r2SCAN+rVV10 with HSE06 band edges predicts that a hexagonal boron nitride (0001)/tetragonal copper indium sulfide (101) heterostructure has a hole barrier from BN into CuInS2 of -1.26 eV and an electron barrier from CuInS2 into BN of 3.07 eV.

HSE06 gives P-4m2 CdZnTe2(001) [zincblende (100)] on I-42d CdSnAs2(100), fit 3 (remark: not checked against measurements) a hole barrier from CdZnTe2 into CdSnAs2 of 0.09 eV and an electron barrier from CdSnAs2 into CdZnTe2 of 1.43 eV.

r2SCAN+rVV10 with HSE06 band edges predicts that a tetragonal silver gallium sulfide (101)/cubic zirconium oxysulfide (100) heterostructure has a hole barrier from AgGaS2 into ZrOS of 0.53 eV and an electron barrier from ZrOS into AgGaS2 of -0.68 eV.

r2SCAN+rVV10 with HSE06 band edges gives a tetragonal AlInP2(100) [zincblende (110)]/orthorhombic CsCuO(110) heterostructure a hole barrier from AlInP2 into CsCuO of -0.85 eV and an electron barrier from CsCuO into AlInP2 of -0.85 eV.